Computed values

Calculations on Al4Ni3Rh [P4/mmm, #123] with PET-OMat-S (machine-learned potential) yield a frequency of the lowest Γ-point optical mode (negative values denote imaginary frequencies) of 102.6 cm-1. Calculations on Ta2Nb7 [C2/m] with DFT-PBEsol yield a frequency of the lowest Γ-point optical mode (negative values denote imaginary frequencies) of 79.31 cm-1. With DFT-PBEsol, we obtain for Ir3Ga2Al [P4/mmm] a frequency of the lowest Γ-point optical mode (negative values denote imaginary frequencies) of 72.57 cm-1. Calculations on Ru4CuAl5 [P4/mmm] with PET-OMAD-S (machine-learned potential) yield a frequency of the lowest Γ-point optical mode (negative values denote imaginary frequencies) of 80.27 cm-1. With DFT-PBEsol, we obtain for GaPdY2 [P4/mmm, #123] a frequency of the lowest Γ-point optical mode (negative values denote imaginary frequencies) of 82.42 cm-1. Calculations on Au4VHf [P4/mmm, #123] with DFT (r2SCAN) yield a frequency of the lowest Γ-point optical mode (negative values denote imaginary frequencies) of 63.26 cm-1. With PET-OMat-S (machine-learned potential), we obtain for BiAu2Sr2 [Cmmm, #65] a frequency of the lowest Γ-point optical mode (negative values denote imaginary frequencies) of 45.48 cm-1. Calculations on Ni3Co2Fe3 [P4mm, #99] with SevenNet-l3i5 (machine-learned potential) yield a frequency of the lowest Γ-point optical mode (negative values denote imaginary frequencies) of 80.44 cm-1. Calculations on SnZrS4 [C2/c, #15] with DFT (LDA) yield a frequency of the lowest Γ-point optical mode (negative values denote imaginary frequencies) of 37.80 cm-1. Calculations on CuPtLa2Mg4 [Amm2, #38] with DFT-PBEsol yield a frequency of the lowest Γ-point optical mode (negative values denote imaginary frequencies) of 67.76 cm-1. Calculations on Mn2ZrGe2 [I4/mmm] with PET-OMat-S (machine-learned potential) yield a frequency of the lowest Γ-point optical mode (negative values denote imaginary frequencies) of 120.6 cm-1. Calculations on ordered Cd0.6Zn0.4S0.4Se0.6 [R3m, #160] with PET-MAD-S 1.6 (machine-learned potential) yield a frequency of the lowest Γ-point optical mode (negative values denote imaginary frequencies) of 26.85 cm-1. Calculations on ordered TiTa0.5Nb1.5 [P-1, #2] with PET-OMat-S (machine-learned potential) yield a frequency of the lowest Γ-point optical mode (negative values denote imaginary frequencies) of 75.01 cm-1. With DFT-PBEsol, we obtain for Sr5Si4 [C2/m] a frequency of the lowest Γ-point optical mode (negative values denote imaginary frequencies) of 62.06 cm-1. Calculations on AgRaSF [P4/nmm, #129] with PET-MAD-S 1.6 (machine-learned potential) yield a frequency of the lowest Γ-point optical mode (negative values denote imaginary frequencies) of 39.95 cm-1. With DFT (r2SCAN), we obtain for MnHf2B2 [P4/mbm, #127] a frequency of the lowest Γ-point optical mode (negative values denote imaginary frequencies) of 90.30 cm-1.